Computed values

Crystal	Space group	System	Functional	Remark	Result
Al5Ga2As2Sb5	R3m, #160	-	LDA	doubtful: the gap is so narrow that the bands may be inverted	hole eff. mass (directional harmonic avg.) 0.127 m0
FeCaSrBaO5	Imm2, #44	pressurized to 8 GPa	PBEsol	-	cell volume per atom 12.7 Å³ per atom
Ag2BrCl	Cmmm	-	AM05	-	cell volume per atom 29.2 Å³ per atom
AlAuV	P63/mmc, #194	-	HSE06	not the ground state	E_f -0.53 eV atom⁻¹